compound  space group  system  method  result
AlIn4N6Sc  C2  neutral missing indium atom (site 3 of 4), 36-atom supercell  PBEsol+SOC  net spin magnetisation per cell 3 Bohr magnetons; maximum spin magnetic moment on a single atom 0.501 Bohr magnetons; maximum on-site orbital magnetic moment (absolute value) 0.001 Bohr magnetons
CaF6He2Zr  Fm-3m  neutral missing calcium atom, 40-atom supercell  r²SCAN+D3(BJ)-ATM  net spin magnetisation per cell 2 Bohr magnetons